Computed values

| Crystal | Symmetry | Case | Theory | Remark | Electron affinity [eV] |
|---|---|---|---|---|---|
| PbTi2O5 | Pmmn | (100) surface, 7.4 Å film | PBEsol | - | 3.1 |
| CuS2C2O6F6 | P-1 | two-dimensional crystal, 2 ML | HISS | - | 4.2 |
| RbAgF2 | R-3m | (11-20) surface plane, 12.3 Å thick | PBEsol+D3 | - | 2.3 |
| Ag2SnS2Te | Cmc21 | (100) surface plane, 12.3 Å thick | GAM | - | 4.0 |
| Rb2TeBr6 | I4/m | (101) surface plane, 6.2 Å thick | r2SCAN | - | 3.8 |
| RbKAuAs | Ama2 | (110) surface, 9.7 Å film | HSE06 | - | 1.3 |
| KLaS2 | R-3m | (11-20) surface plane, 10.6 Å thick | HSE06 | - | 1.8 |
| SbS2 | C2/m | two-dimensional crystal, 2 ML | rVV10 | doubtful | 4.2 |
| MgLa2O4 | Cmce | (110) surface, 10.0 Å film | HSE06 | - | 1.2 |
| Fr2ScAgCl6 | Fm-3m | (110) surface plane, 7.3 Å thick | PBEsol | - | 3.3 |
| TlCrVI6 | P312 | (11-20) surface plane, 3.5 Å thick | HISS | doubtful: a label or description may not fit the structure that was computed | 3.9 |
| Tl2HgSe2 | Pbam | (010) surface plane, 11.4 Å thick | rev-vdW-DF2 | - | 4.2 |
| BaAu2SnS4 | I222 | (010) surface plane, 3.8 Å thick | r2SCAN | - | 3.7 |
| ScSiSe3 | - | Ge on the Si site in a sheet, 1 out of 8 | r2SCAN | - | 4.9 |
| Ga5P4Sb | I-4 | (100) surface plane, 17.6 Å thick | HSE06 | - | 3.3 |
| WMo2S5Te | Cm | sheet, 3 layers | HSE12s | doubtful | 3.7 |
| CdHgS2 | P-4m2 | (100) surface plane, 10.4 Å thick | r2SCAN | - | 4.7 |
| LaInOSe2 | P4/nmm | (100) surface plane, 8.2 Å thick | r2SCAN | - | 3.1 |
| NaYSSe | R3m | (11-20) surface plane, 4.0 Å thick | LDA | - | 2.8 |
| Cd2HgSe2Te | P3m1 | (11-20) surface plane, 8.8 Å thick | vdW-DF3-opt1 | - | 4.5 |
| Ca5ZnO6 | C2/m | (010) surface plane, 10.0 Å thick | LDA | - | 1.7 |
| SnGe | P63/mmc | (0001) surface plane, 21.2 Å layer with hydrogen surface passivation | r2SCAN | - | 4.4 |
| AgZn2AlSe4 | I-42m | (100) surface plane, 11.5 Å thick | PBEsol | - | 4.7 |
| La2Ni2O5 | P42/m | (110) surface plane, 9.3 Å thick | PBEsol+U | - | 1.5 |
| InGaSSe | Pmn21 | (100) surface plane, 7.8 Å thick | HSE06 | - | 4.4 |
| In2GaAsSb2 | I-4m2 | (100) surface plane, 8.8 Å thick | mBEEF | - | 4.1 |
| Al5P4As | Cm | (010) surface, 3.9 Å film | r2SCAN | - | 3.6 |
| BiSF | Pnma | sheet, 3 layers | LDA | - | 4.5 |
| CaMgP2Se6 | R3 | two-dimensional crystal, 3 ML | r2SCAN+D3(BJ) | - | 4.0 |
| InGa4NAs4 | Cm | (010) surface, 3.9 Å film | optB88-vdW | - | 3.6 |
| Mo2SSe2Te | Cm | two-dimensional crystal, 2 ML | mTASK | doubtful | 3.7 |
| monoclinic GdNbO4 | - | (010) surface plane, 11.0 Å thick | PBEsol | - | 4.3 |